1. monoclinic Cu2Ba2S3 in C2/m, monoclinic: r²SCAN+rVV10 computed energy band gap 0.65 eV
2. triclinic Ir6Sc17BiO36 in P1, triclinic: r²SCANh computed energy band gap 3.32 eV
3. Gd4Mo4O11 in Pbam: HSE06 computed energy band gap 0.75 eV
4. LiCuZrTe3 in Pnma: HSE06 computed energy band gap 0.82 eV
5. cubic BeZn3Se4 in P-43m, cubic: HSE06 computed energy band gap 2.99 eV
6. trigonal Ta3SI3Br4 in P3m1, trigonal: rev-vdW-DF2 computed energy band gap 0.77 eV
7. Mg15ZnSe8S8 in Fmm2: r²SCANh computed energy band gap 3.93 eV
8. monoclinic NbMg2N3 in Cc, monoclinic: HSE06 computed energy band gap 2.60 eV
9. orthorhombic InZr4N2 in Cmcm, orthorhombic: HSE06 computed energy band gap 0.00 eV
10. triclinic Zn3Mg8GeTe12 in P1, triclinic: r²SCAN+rVV10 computed energy band gap 1.67 eV
11. AgTaO3 in C2/m: HSE06 computed energy band gap 3.23 eV
12. monoclinic TlAsO2 in Cc, monoclinic: HSE06 computed energy band gap 3.14 eV
13. rhombohedral Pb2Li2S3 in R-3m, rhombohedral: G0W0 with spin-orbit coupling computed energy band gap 1.59 eV
14. monoclinic Ga8Te12S3 in C2/c, monoclinic: DD-RSH-CAM with spin-orbit coupling computed energy band gap 1.10 eV
15. monoclinic AgK3F6 in P2_1/c, monoclinic: HSE06 computed energy band gap 2.96 eV
16. tetragonal ScDyTe in P4/nmm, tetragonal: r2SCAN (remark: 4f levels left out) computed energy band gap 0.00 eV